Q: What does HSE06@PBE give for Zn3Cs2N2S (No. 191)?
A: The calculated E_g^dir is 1.403 eV.